Computed values

Q: What does HSE06 give for C on Si's site near the interface of SiO2 on Si(001) (model 3) (1.4 Å into the amorphous SiO2 from interface 2, at a site bonded to 4 O, Fermi level at the VBM of Si, against graphite and Si) (remark: one site in one model; not checked against measurements)?
A: The formation energy (charge 0) is 7.41 eV and the formation energy (charge -1) is 10.08 eV.

Q: What does TASK on r²SCAN geometries give for InAlP2 (space group P-4m2) in which Si replaces 6.25% of the In atoms (6.8×10²⁰ cm⁻³) (ordered alloy, periodic array of neutral dopants, at the undoped r2SCAN lattice, no spin-orbit coupling) (remark: not checked against measurements)?
A: The Fermi level above the conduction band edge (undoped host with as many electrons in rigid bands) is 0.159 eV and the density of states at the Fermi level (undoped host with as many electrons in rigid bands) is 4.7e+21 per eV per cm³.

Task: estimate the PBEsol on r²SCAN+rVV10 geometries result for the W/o-HfO2/W stack in short circuit ((001)-oriented Pca2_1 film, (110)-oriented metal) (8 cation planes thick, bcc W strained to fit the film, abrupt single-domain model, polarization counted from cubic fluorite, with 1/2 O removed for each outermost cation at its top interface, polarized away from the top interface) (remark: the same calculation in HSE06 missed its lab check).
Answer: electron barrier (interface that the polarization points away from) 1.58 eV, electron barrier (interface that the polarization points toward) 2.09 eV, hole barrier (interface that the polarization points away from) 2.83 eV and hole barrier (interface that the polarization points toward) 2.32 eV

Task: estimate the ωB97M-V//ωB97X-D3(BJ) result for the bimolecular gas-phase abstraction step SiH3 + WOF4 → SiH3F + WOF3.
Answer: Eckart tunneling factor at the highest transition state (100 °C) 1, Eckart tunneling factor at the highest transition state (200 °C) 1, Eckart tunneling factor at the highest transition state (300 °C) 1 and Eckart tunneling factor at the highest transition state (400 °C) 1